Simulation summary

RPBE predicts that the point defect Al_Ni in fcc nickel has a local moment on the solute of -0.1 μB and a change in the total moment from the defect of -2.3 μB.
r²SCAN+rVV10 gives isolated Nb atom on defective free-standing ML 1T-PtSe2 (one V_Se, upper Se sublayer) (where it lands from above) (remark: this method missed its lab check) a height above the sheet's mid-plane of 1.11 Å.
ωB97M-V//ωB97X-D3(BJ) gives the gas-phase dissociative ionization e⁻ + CH2=CMeCOOMe → CH3OC(O)CCH2⁺ (rearranged) + CH3 + 2 e⁻ (parent molecule: methyl methacrylate) a thermochemical threshold energy at 0 K of 12.40 eV.
r2SCAN meta-GGA gives a Ga atom (bonded to 4 O; 3.70 Å from the defect) at an O vacancy (charge 0; the missing O was bonded to 3 In and 1 Ga; nearest metals Ga at 1.8 Å, In at 1.8 Å, In at 2.2 Å, In at 2.5 Å and Ga at 3.3 Å) in amorphous In-Ga oxide (In:Ga = 1:1) (remark: not checked against measurements; a learned potential made the glass; with the core hole its sign may differ) an initial-state Ga 1s binding-energy shift (relative to its element's mean in the defect-free film) of 0.08 eV and an initial-state Ga 1s binding-energy shift (relative to the same atom without the defect) of -0.04 eV.
r2SCAN meta-GGA predicts that a Zn atom (with a share of the trapped electrons; neighbours O at 1.93, 2.00 and 2.00 Å; nearest metal In at 2.49 Å; 2.43 Å from the defect) at interstitial H (charge -1; as a hydroxyl; nearest metals Zn at 2.4 Å, In at 2.7 Å, In at 2.8 Å, Zn at 2.9 Å and In at 2.9 Å) in low-density non-crystalline InGaZnO4 (mass density 4.75 g/cm³) (remark: such values missed their lab check; a learned potential made the glass; metals trap two of the electrons, and in HSE06 such forms are almost never as stable as charge +1; includes a lasting rearrangement of the glass) has a quadrupole coupling C_Q of ⁶⁷Zn of -16.3 MHz and a field-gradient asymmetry η of 0.40.
r²SCAN + T-matrix and Boltzmann transport predicts that Se on Si's site in diamond cubic Si in Fd-3m (charge +1, 1 unpaired electron, no free-carrier scattering, 1e20 defects/cm³, 300 K, relaxation-time approximation) (remark: this method missed its lab check on dopants that give free carriers; leaves out scattering by the defect's spin or reorientation) has a phonon frequency (below which 50% of the heat is carried) of 1.5 THz and a phonon mean free path (below which 50% of the heat is carried) of 1600 nm.
r²SCAN ΔSCF on r²SCAN+rVV10 geometries predicts that a C atom (bonded to 3 H and N; one of 2 alike) of intact adsorbed SiMe3(NMe2) on adsorbate-free Al (111) facet (coverage 0.91 per nm²) (remark: not checked against measurements) has an initial-state part of the C 1s shift (relative to C bonded to 3 H and N in gaseous SiMe3(NMe2), after adding the adsorbate-free surface's work function) of 1.53 eV.
r2SCAN meta-GGA predicts that a Si dangling bond (backed by two Si and one O) with added H near the interface of SiO2 on Si(001) (model 3) (0.8 Å into the Si from interface 2) (remark: one site in one model; shallow levels aren't counted; a lower structure may be missing) has a stable charge across the gap of Si of 0.00 e.
rev-vdW-DF2 gives hexafluoroacetylacetone (enol) adsorbed on bare Cu(111) (coverage 1.14 per nm², intact) a shortest bond from adsorbate C to surface Cu of 2.09 Å.
PBE0-D3(BJ)//ωB97X-D3(BJ) predicts that the reaction IrHF3(g) + e⁻ → IrHF2⁻(g) + F(g) (remark: not checked against measurements) has a thermochemical threshold energy at 0 K of 0.49 eV.
PBEsol on r²SCAN+rVV10 geometries gives a rutile-type TiO2–SiO2 superlattice with (110) interfaces (2 and 2 cation planes in turn, stress-free, space group Pmma, the ideal rutile cell's axes a ≤ b) (remark: not checked against measurements) a mean Born effective charge of O along a of -2.44 e, a mean Born effective charge of O along b of -2.44 e and a mean Born effective charge of O along c of -2.95 e.
DFT (PBEsol) predicts that Ru_1/α-Al2O3(0001) (adatom on the bare support) (remark: the same calculation in r2SCAN+rVV10 missed its lab check on barriers; functionals disagree on its spin) has a hopping diffusion barrier in the easiest direction of 0.513 eV.
RPBE on rescaled r²SCAN geometries predicts that an unsupported 0.64-nm-thick nanosheet with (0001) faces, made of Ru (ruthenium metal) in #194 (3 atomic layers, with 7.9 O atoms/nm² adsorbed in an ordered layer on the top face, 300 K, current along [11-20]) (remark: not checked against measurements) has a ballistic conductance per width (Fermi level shifted by -0.2 eV) of 9.54 G₀/nm, a ballistic conductance per width (Fermi level shifted by -0.1 eV) of 10.1 G₀/nm, a ballistic conductance per width (Fermi level shifted by +0.1 eV) of 10.5 G₀/nm and a ballistic conductance per width (Fermi level shifted by +0.2 eV) of 9.38 G₀/nm.
r²SCAN+rVV10 gives perovskite SrTiO3 with 3 Ba for Sr in 4 formula units (lowest arrangement found, (111) film at -2% biaxial strain, space group Pm, pseudocubic axes a ≤ b ≤ c) (remark: not checked against measurements; for one orientation of the dopants) a lattice constant a of 3.937 Å, a lattice constant b of 3.939 Å, a lattice constant c of 3.939 Å, a volume per formula unit of 61.05 Å³, a mean bond angle at the anions that join octahedra of 174.3 degrees and a largest deviation of a cell angle from 90° of 1.2 degrees.
r²SCAN with HSE06 band edges predicts that the point defect Cu_Si in 3C-carborundum (remark: this method missed its lab check on levels) has a zero phonon line (hole capture at charge -1) of 1.59 eV, a relaxation energy (hole capture at charge -1) of 0.23 eV, a mean phonon energy (hole capture at charge -1) of 77 meV, a lower bound on the Huang Rhys factor (hole capture at charge -1) of 3.0, a classical barrier to nonradiative capture (hole capture at charge -1) of 1.98 eV and an emission width at 300 K (hole capture at charge -1) of 0.33 eV.
r2SCAN meta-GGA predicts that the point defect La_Ga in Al7GaN8 in #8 (an ordered alloy) has a distance from the La atom to its nearest neighbour, N (charge +1) of 2.25 Å, a displacement of the La atom from the lattice site (charge +1) of 0.18 Å, a distance from the La atom to its nearest neighbour, N (charge 0) of 2.26 Å and a displacement of the La atom from the lattice site (charge 0) of 0.02 Å.